First-principles data

Q: What does GGA-PBEsol give for Fe3Al in Fm-3m (at 5 GPa) (remark: without LO-TO splitting)?
A: The highest phonon wavenumber at q = 0 (without LO–TO splitting) is 383 1/cm.

Q: What does MEAM (force field) give for rock-salt TiN in Fm-3m (+1.5% uniaxial strain along [110], other dimensions held) (remark: without LO-TO splitting)?
A: The highest phonon wavenumber at q = 0 (without LO–TO splitting) is 484 1/cm.